DFT results

r²SCAN predicts that Ta$_{3}$W (Fm$\bar{3}$m, no. 225) (in the V$_{3}$W lattice) has an average nearest-neighbor distance of 2.622 Å and a mean Ta-site bond distance (CN = 8) of 2.622 Å. GGA-PBEsol predicts that In$_{2}$Al$_{2}$PSb$_{3}$ (Pmm2, no. 25) (remark: doubtful) has a m$_{e}$* of 0.05 m_e.